Simulation summary

V_Al near the Al2O3/Al0.25Ga0.75N(0001) interface, depth 6.0 Å in Al0.25Ga0.75N, interface 1 = Ga-polar (0001) Al0.25Ga0.75N meeting Al2O3, 4 N nearest neighbours by r2SCAN meta-GGA (remark: one site in one model; a metastable level in HSE06; the defect moves or rebonds away from this site; the same calculation in HSE06 missed its lab check) -> +3/+2 CTL relative to the Al0.25Ga0.75N VBM 0.53 eV
Al on Si's site near the interface of SiO2 on the polar faces of Al0.25Ga0.75N, 2.4 Å into the amorphous SiO2 from interface 1, the metal face, (0001), of Al0.25Ga0.75N against SiO2, at a site bonded to 4 O by TASK (remark: one site in one model; one charge is only metastable; the same calculation in HSE06 missed its lab check) -> 0/-1 CTL relative to the Al0.25Ga0.75N VBM -0.31 eV
a Ga vacancy near the interface of Si3N4 on the polar faces of Al0.25Ga0.75N, 3.2 Å into the Al0.25Ga0.75N from interface 1, the metal face, (0001), of Al0.25Ga0.75N against Si3N4 by TASK (remark: one site in one model; one charge is only metastable; the defect moves or rebonds away from this site; the same calculation in HSE06 missed its lab check) -> +4/+3 CTL relative to the Al0.25Ga0.75N VBM -0.23 eV
a Ga vacancy near the interface of pseudomorphic Al0.25Ga0.75N on GaN(0001), 6.2 Å into the GaN from interface 1, the Ga face, (0001), of GaN against Al0.25Ga0.75N, at a site bonded to 4 N by HSE06 hybrid DFT (remark: one site in one model; the defect moves or rebonds away from this site; this method missed its lab check) -> +3/0 CTL relative to the Al0.25Ga0.75N VBM 1.13 eV, energy from the +3/0 defect transition level up to the Al0.25Ga0.75N CBM 2.59 eV